We ran r2SCAN, of the electrons alone, at long wavelengths on elpasolite Cs₂NaLaCl₆ and found that its n_max − n_min is 0.000 and its RI is 1.630.
When Zn₃AlAsTe₃ [#160] is calculated with r2SCAN, of the electrons alone, at long wavelengths, the n_max − n_min is 0.023 and the RI is 2.865.
We ran r2SCAN, of the electrons alone on Tl₂HgBr₄ [#4] and found that its n_max − n_min is 0.100 and its RI is 2.126.
We ran r2SCAN, of the electrons alone, at long wavelengths on cubic antiperovskite K₃OI and found that its n_max − n_min is 0.000 and its RI is 1.724.
We ran r2SCAN, of the electrons alone, at long wavelengths on RbB₂F₇ [#8] and found that its n_max − n_min is 0.014 and its RI is 1.345.
We ran HSE06+D3, of the electrons alone, at long wavelengths on stibioclaudetite (SbAsO3) [P21/c] and found that its n_max − n_min is 0.127 and its RI is 2.044.
We ran r2SCAN, of the electrons alone, at long wavelengths on RbKPdTe2 [Imm2] and found that its n_max − n_min is 1.302 and its RI is 2.612.
When LiHgB₃O₆ [#2] is calculated with HSE06, of the electrons alone, at long wavelengths, the n_max − n_min is 0.254 and the RI is 1.548.
We ran r2SCAN, of the electrons alone, at long wavelengths on CsAuP [#64] and found that its n_max − n_min is 0.661 and its RI is 2.585.
When BiNbO4 [P2/c] is calculated with HSE06, of the electrons alone, at long wavelengths, the n_max − n_min is 0.251 and the RI is 2.410.
We ran r2SCAN, of the electrons alone, at long wavelengths on NaAlS₂ [#33] and found that its n_max − n_min is 0.008 and its RI is 1.945.
We ran r2SCAN, of the electrons alone, at long wavelengths on B₂O₃ [#145] and found that its n_max − n_min is 0.087 and its RI is 1.488. In experiments on B2O3 (amorphous, glass), the refractive index is 1.447 (at 589 nm). In experiments on B2O3 (hexagonal, P3121), the size of the birefringence is 0.033.
We ran r2SCAN, of the electrons alone on RaLaAgCl₆ [#174] and found that its n_max − n_min is 0.022 and its RI is 1.882.
We ran r2SCAN, of the electrons alone on CsRb2K2F5 [Immm] and found that its n_max − n_min is 0.003 and its RI is 1.444.
We ran r2SCAN, of the electrons alone, at long wavelengths on Te₇O₁₂F₄ [#1] and found that its n_max − n_min is 0.081 and its RI is 1.987.
We ran r2SCAN, of the electrons alone, at long wavelengths on Tl₂ZnBr₄ [#62] and found that its n_max − n_min is 0.126 and its RI is 2.029.